Q: What does r2SCAN+rVV10 give for Ca(SCN)2 (P21/c)?
A: The formation enthalpy is -0.49 eV atom⁻¹.

Task: estimate the vdW-DF3-opt2 result for CaF (P4/nmm).
Answer: formation enthalpy -3.04 eV atom⁻¹

Q: What does r²SCAN give for KC4N3 (P-1)?
A: The formation enthalpy is 0.09 eV atom⁻¹.

Q: What does r²SCAN give for K2Au (I4/mcm)?
A: The formation enthalpy is -0.20 eV atom⁻¹.

Task: estimate the r2SCAN+rVV10 result for TlPbBr2Cl (Cmcm).
Answer: formation enthalpy -1.13 eV atom⁻¹

Task: estimate the r²SCAN result for BeO (Pbca).
Answer: formation enthalpy -2.96 eV atom⁻¹
In the lab, BeO (P63mc) shows a formation enthalpy of -610.9 kJ/mol (298 K).

Task: estimate the r2SCAN+rVV10 result for CaGa2Br5Cl (P212121).
Answer: formation enthalpy -1.40 eV atom⁻¹

Task: estimate the r²SCAN result for Pt3Hg2Pb (P6/mmm).
Answer: formation enthalpy -0.19 eV atom⁻¹

Task: estimate the r2SCAN+rVV10 result for Sb2S3 (Pnma).
Answer: formation enthalpy -0.31 eV atom⁻¹
In the lab, Sb2S3 (amorphous) shows a formation enthalpy of -35.2 kcal/mol (298 K, orange form).

Task: estimate the rev-vdW-DF2 result for PdBrCl (P21).
Answer: formation enthalpy -0.46 eV atom⁻¹

Task: estimate the HSE result for NaCuO2 (C2/m).
Answer: formation enthalpy -0.95 eV atom⁻¹

Task: estimate the r²SCAN result for Ba2Mg17 (R-3m).
Answer: formation enthalpy -0.07 eV atom⁻¹

Q: What does r²SCAN give for ScBeSi (P-6m2)?
A: The formation enthalpy is -0.63 eV atom⁻¹.

Task: estimate the r2SCAN+rVV10 result for ordered Na0.25Li0.75I (Pca21).
Answer: formation enthalpy -1.36 eV atom⁻¹

Q: What does r2SCAN+rVV10 give for EuSn2Cl6 (P-62m)?
A: The formation enthalpy is -1.73 eV atom⁻¹.

Task: estimate the r²SCAN result for ZnAu2SiO4 (P42/nnm).
Answer: formation enthalpy -1.48 eV atom⁻¹